Compound	Space group	System	Method	Remark	Seebeck coefficient at 600 K (doping 1e+18 per cm³) [μV/K]	Seebeck coefficient at 600 K (doping 1e+19 per cm³) [μV/K]	Seebeck coefficient at 600 K (doping 1e+20 per cm³) [μV/K]	Seebeck coefficient at 600 K (doping 1e+21 per cm³) [μV/K]
CaTi(BO3)2	R-3	electrons	HSE06 + spin-orbit coupling	The electrons are so heavy that they may hop rather than move in bands, which the calculation assumes	-863	-664	-466	-268